Calculated properties

PET-OMat-S+D3(BJ) (machine-learned potential) run on ordered Zr0.5Ti0.5SeHBr in No. 160 finished: atomic volume = 17.5 Å3/atom